* CaPbTe2 in R-3m, (0001) surface: r2SCAN+rVV10 surface energy 0.5 J/m²
* ScGeO in P4/nmm, (102) surface: r²SCAN surface energy 0.8 J/m²
* monoclinic mercury cadmium zinc telluride Hg2Cd2ZnTe5 (101) surface in C2, monoclinic: r²SCAN surface energy 0.2 J/m²
* monoclinic Ca3Si2P4 (10-1) surface in P2_1/c, monoclinic: r²SCAN surface energy 0.6 J/m²
* tetragonal intermetallic Nb3Ga (100) surface in P4_2/n, tetragonal: GGA-PBEsol surface energy 2.3 J/m²
* trigonal indium telluride In2Te (01-11) surface in P-3m1, trigonal: r²SCAN surface energy 0.2 J/m²
* tetragonal titanium niobium nitride TiNbN2 (110) surface in P4/mmm, tetragonal: r2SCAN+rVV10 surface energy 1.6 J/m²
* triclinic lutetium indium aluminum nitride LuIn24Al7N32 (001) surface in P1, triclinic: r²SCAN surface energy 1.6 J/m²